Calculated properties

[MACE-MPA-0 (machine-learned potential)] Mg3Cd3Se5Te (P3m1): volume = 29.7 Å³/atom
[PBEsol] Al₄HfTiO₁₀ (Amm2): calculated smallest direct gap = 3.339 eV
[HSE06+D3(BJ)] TiSnPtS₆ (R3) (remark: without LO-TO splitting): highest zone-center phonon frequency = 354 cm-1
[rev-vdW-DF2] hexagonal InN, sheared by +3% between the [11̄00] and [0001] axes: energy relative to the unstrained cell = 1.990 meV/atom, shear stress = 1.326 GPa
[HSE06] ordered Ta₀.₅Nb₀.₅Ru (Imma): bulk modulus = 267 GPa
[PBEsol+DMFT] HfRhPt (Imm2), at the lattice parameters of TaRhPt: largest lasting moment of a d shell in the paramagnet = 0.046 μB, largest instantaneous moment of a d shell = 1.209 μB, mass enhancement of the quasiparticles = 1.061
[r2SCAN] CoPt₄ (I4/m): volume = 14.7 Å³/atom
[SevenNet-l3i5 (machine-learned potential)] Mg₄TaNbN₆ (Cm): volume = 13.5 Å³/atom